1. RuLa₃C₄ (C2/m): r2SCAN 450 nm reflectance 36 %, 550 nm reflectance 45 %, 633 nm reflectance 51 %, 650 nm reflectance 51 %
2. PdSe (palladium(II) selenide) (P4₂/mmc): r2SCAN 450 nm reflectance 41 %, 550 nm reflectance 47 %, 633 nm reflectance 51 %, 650 nm reflectance 51 %
3. PtPd₂Rh₂ (Cmcm): r2SCAN 450 nm reflectance 75 %, 550 nm reflectance 79 %, 633 nm reflectance 81 %, 650 nm reflectance 81 %
4. RuSi (ruthenium monosilicide) (Immm): r2SCAN 450 nm reflectance 42 %, 550 nm reflectance 39 %, 633 nm reflectance 38 %, 650 nm reflectance 37 %
5. NiNb₄C₂ (Cmcm): r2SCAN 450 nm reflectance 49 %, 550 nm reflectance 51 %, 633 nm reflectance 54 %, 650 nm reflectance 54 %
6. La2PtIn3 (P63/mmc): r2SCAN 450 nm reflectance 54 %, 550 nm reflectance 58 %, 633 nm reflectance 57 %, 650 nm reflectance 57 %
7. Pd₆MgTe₂ (P-62m): r2SCAN 450 nm reflectance 51 %, 550 nm reflectance 58 %, 633 nm reflectance 56 %, 650 nm reflectance 55 %
8. Ir₂WMg (P4/mmm): r2SCAN 450 nm reflectance 55 %, 550 nm reflectance 60 %, 633 nm reflectance 62 %, 650 nm reflectance 62 %
9. Zn₂Ag₄Mg₅ (P-1): r2SCAN 450 nm reflectance 79 %, 550 nm reflectance 73 %, 633 nm reflectance 67 %, 650 nm reflectance 67 %
10. AgPd₅Y₃ (P6₃/mcm): r2SCAN 450 nm reflectance 40 %, 550 nm reflectance 38 %, 633 nm reflectance 46 %, 650 nm reflectance 49 %
11. Zn₂CuNi (P4/mmm): r2SCAN 450 nm reflectance 42 %, 550 nm reflectance 57 %, 633 nm reflectance 70 %, 650 nm reflectance 71 %
12. ZnIr₄Y₂Ge₃ (P-4m2): r2SCAN 450 nm reflectance 50 %, 550 nm reflectance 53 %, 633 nm reflectance 52 %, 650 nm reflectance 53 %
13. Ru₂KP₂ (I4/mmm): r2SCAN 450 nm reflectance 39 %, 550 nm reflectance 33 %, 633 nm reflectance 29 %, 650 nm reflectance 29 %
14. TaAlGe (Fdd2): r2SCAN 450 nm reflectance 45 %, 550 nm reflectance 47 %, 633 nm reflectance 51 %, 650 nm reflectance 51 %
15. AgCoLa₃ (C2/m): r2SCAN 450 nm reflectance 57 %, 550 nm reflectance 58 %, 633 nm reflectance 60 %, 650 nm reflectance 61 %
16. PtYSi₃ (P2/m): r2SCAN 450 nm reflectance 46 %, 550 nm reflectance 46 %, 633 nm reflectance 47 %, 650 nm reflectance 47 %
17. Ag₂Te (silver(I) telluride) (Pmmn): r2SCAN 450 nm reflectance 38 %, 550 nm reflectance 38 %, 633 nm reflectance 39 %, 650 nm reflectance 39 %
18. La2RuP (Amm2): r2SCAN 450 nm reflectance 52 %, 550 nm reflectance 54 %, 633 nm reflectance 55 %, 650 nm reflectance 55 %
19. Mo₃WV₃ (P2₁/m): r2SCAN 450 nm reflectance 56 %, 550 nm reflectance 59 %, 633 nm reflectance 61 %, 650 nm reflectance 61 %
20. Al₄La₅ (C2/m): r2SCAN 450 nm reflectance 60 %, 550 nm reflectance 60 %, 633 nm reflectance 60 %, 650 nm reflectance 60 %
21. Mn₄CoCuS₈ (F-43m): r2SCAN 450 nm reflectance 35 %, 550 nm reflectance 33 %, 633 nm reflectance 30 %, 650 nm reflectance 31 %
22. La7BiBr12 (R-3m): r2SCAN+rVV10 450 nm reflectance 27 %, 550 nm reflectance 15 %, 633 nm reflectance 14 %, 650 nm reflectance 15 %
23. La₂Li₂Si₃ (Cmcm): r2SCAN 450 nm reflectance 46 %, 550 nm reflectance 48 %, 633 nm reflectance 47 %, 650 nm reflectance 47 %
24. Y₆P₂NS₃ (C2/m): r2SCAN 450 nm reflectance 21 %, 550 nm reflectance 8 %, 633 nm reflectance 21 %, 650 nm reflectance 30 %